First-principles data

## the reaction MoH2(EtCp)2(g) + 2 (CH3)3CNH2(g) → Mo(s) + 2 CH3CN(g) + 9 C2H4(g)
CCSD(T) with measured sublimation enthalpies results
reaction enthalpy at 298 K: 7.33 eV

## reaction Ru(Me-amd)2(CO)2(g) + 7/2 CH3OH(g) → Ru(s) + 11/2 CO(g) + 2 N2(g) + 8 CH4(g), Me-amd: N,N'-dimethylacetamidinate
ωB97M-V with measured sublimation enthalpies results
remark: this method missed its lab check
reaction enthalpy at 298 K: -2.53 eV

## reaction Rh(acac)(cod)(g) + 3/4 CH3OH(g) → Rh(s) + CH2CO(g) + 5 C2H4(g) + 7/4 CO(g), acac: acetylacetonate, cod: 1,5-cyclooctadiene
CCSD(T) with measured sublimation enthalpies results
reaction enthalpy at 298 K: 4.58 eV